Simulation summary

1. hexagonal Ti3SiC2 (P63/mmc), one H atom captured by the C monovacancy, H next to 6 Ti: r²SCAN shortest H-Ti distance 2.11 Å, distance of H from the nearest ideal C site (a vacated one) 0.08 Å